Computed values

GaN(10-10) surface with each top-layer Ga capped by one NH2 and each top-layer N by one H, band of the bend of NH bonded to three Ga (2 modes per cell) at the reacting site after the step N-H* + HfCl4 → N-HfCl3* + HCl, 1.0 nm² surface cell; r²SCAN+rVV10 (remark: not checked against measurements; the product may have lower forms); infrared intensity (per cell, field normal to the surface): 6.6 km/mol